[HSE06 hybrid DFT] YNaCl4 in P2/c: calculated least direct gap = 6.13 eV, calculated band gap with spin-orbit coupling = 6.04 eV